Calculated properties

Task: estimate the r²SCAN result for F5LiZn2 [Cmcm].
Answer: mean Bader basin volume V_Bader of Li 3.1 Å³, mean Bader basin volume V_Bader of Zn 8.9 Å³ and mean Bader basin volume V_Bader of F 14.7 Å³